Simulation summary

LiBiS2 [#166]
functional: DFT-r2SCAN
mean Bader basin volume (Li): 4.0 Å³
mean Bader basin volume (Bi): 21.2 Å³
mean Bader basin volume (S): 30.4 Å³

Mg2MoNi9 [#160]
functional: DFT-r2SCAN
mean Bader basin volume (Mg): 4.8 Å³
mean Bader basin volume (Mo): 13.3 Å³
mean Bader basin volume (Ni): 13.0 Å³

Ti2In2C [#166]
functional: DFT-r2SCAN
mean Bader basin volume (Ti): 10.3 Å³
mean Bader basin volume (In): 25.4 Å³
mean Bader basin volume (C): 14.1 Å³

La2Al2Ge3 [#12]
functional: DFT-r2SCAN
mean Bader basin volume (La): 23.6 Å³
mean Bader basin volume (Al): 10.5 Å³
mean Bader basin volume (Ge): 32.9 Å³

Zr3Ga7 [#12]
functional: DFT-r2SCAN
mean Bader basin volume (Zr): 15.3 Å³
mean Bader basin volume (Ga): 18.4 Å³

Ba4GeSI2 [#10]
functional: r²SCAN+rVV10
mean Bader basin volume (Ba): 30.9 Å³
mean Bader basin volume (Ge): 50.2 Å³
mean Bader basin volume (S): 39.6 Å³
mean Bader basin volume (I): 54.8 Å³

Na2Mn3O7 [#2]
functional: r²SCAN+U
mean Bader basin volume (Na): 8.8 Å³
mean Bader basin volume (Mn): 6.7 Å³
mean Bader basin volume (O): 14.2 Å³

Sr4Ni [#221]
functional: DFT-r2SCAN
mean Bader basin volume (Sr): 40.3 Å³
mean Bader basin volume (Ni): 56.4 Å³

Fe2Co4AlSi [#166]
functional: DFT-r2SCAN
mean Bader basin volume (Fe): 10.4 Å³
mean Bader basin volume (Co): 12.8 Å³
mean Bader basin volume (Al): 5.2 Å³
mean Bader basin volume (Si): 11.8 Å³

ZrTi2Cu [#71]
functional: DFT-r2SCAN
mean Bader basin volume (Zr): 17.8 Å³
mean Bader basin volume (Ti): 16.0 Å³
mean Bader basin volume (Cu): 19.7 Å³

NaMnFe2(PO4)3 [#15]
functional: r²SCAN+U
mean Bader basin volume (Na): 8.2 Å³
mean Bader basin volume (Mn): 10.4 Å³
mean Bader basin volume (Fe): 7.9 Å³
mean Bader basin volume (P): 2.7 Å³
mean Bader basin volume (O): 14.3 Å³

Sm2Mn2Fe15 [#166]
functional: DFT-r2SCAN
mean Bader basin volume (Sm): 17.6 Å³
mean Bader basin volume (Mn): 12.8 Å³
mean Bader basin volume (Fe): 13.9 Å³

NaCa2ScBr8 [#10]
functional: r²SCAN+rVV10
mean Bader basin volume (Na): 9.5 Å³
mean Bader basin volume (Ca): 13.8 Å³
mean Bader basin volume (Sc): 10.5 Å³
mean Bader basin volume (Br): 39.5 Å³

Y3Fe2Ga9 [#71]
functional: DFT-r2SCAN
mean Bader basin volume (Y): 15.8 Å³
mean Bader basin volume (Fe): 14.8 Å³
mean Bader basin volume (Ga): 18.8 Å³

Sr3CuIrO6 [C2/c]
functional: DFT-r2SCAN
mean Bader basin volume (Sr): 16.1 Å³
mean Bader basin volume (Cu): 11.8 Å³
mean Bader basin volume (Ir): 11.8 Å³
mean Bader basin volume (O): 13.3 Å³

Ca3Sn2S7 [Ima2]
functional: r²SCAN+rVV10
mean Bader basin volume (Ca): 13.9 Å³
mean Bader basin volume (Sn): 18.5 Å³
mean Bader basin volume (S): 33.8 Å³